DFT results

Q: What does DFT (PBEsol) give for the (001) surface of B20 MnGe (9.5 Å film)?
A: The work function is 4.3 eV.

Task: estimate the DFT (PBE) result for zinc-blende GeC (F-43m).
Answer: bulk modulus K 171 GPa

Q: What does DFT (PBEsol) give for the (11-20) surface of LiBaBi (P-6m2) (4.9 Å film)?
A: The surface energy per unit area is 0.5 J/m².

Task: estimate the DFT (PBEsol) result for Ni2In3 (P-3m1).
Answer: lattice parameter a 4.351 angstrom, lattice parameter c 5.287 angstrom, ρ 8.847 g/cm3, average distance from each atom to its closest neighbor 2.618 angstrom and closest atom–atom distance 2.617 angstrom
As measured, Ni2In3 (P-3m1) has a = 4.39, c = 5.3 Å (δ', D5_13).

Q: What does DFT (PBE) give for PbSn3O8 (Cmmm)?
A: The mean atomic volume is 13 Å³/atom.

Task: estimate the DFT (r2SCAN) result for PdPtGeSi (Pm).
Answer: DOS near EF (about ±0.4 eV) 0.267 states/eV per atom

Q: What does GFN1-xTB (tight binding) give for carbon-site boron (B_{C}) (site 3 of 3) in Si5C3Ge2 (R3m) (16.7% B)?
A: The DOS near EF (about ±0.4 eV) is 0.144 states/eV per atom.

Q: What does DFT (PBEsol) give for a neutral Te vacancy in InTe (Fm-3m) (32-atom cell, In-rich)?
A: The ΔEf is 0.9 eV.

Q: What does DFT (PBEsol) give for In5AlSb6 (Pmm2)?
A: The lattice parameter a is 4.567 angstrom, the unit-cell edge length b is 13.73 angstrom and the lattice parameter c is 6.444 angstrom.

Task: estimate the DFT (PBE) result for the (010) surface of Hf2TaNbC4 (C2/m) (8.1 Å film).
Answer: work function 3.7 eV

Task: estimate the DFT (PBEsol) result for HfSnGeSiO8 (Imm2).
Answer: me* 0.30 mₑ

Task: estimate the DFT (PBEsol) result for Al4SbPAs2 (Pm) (remark: doubtful).
Answer: me* 0.28 mₑ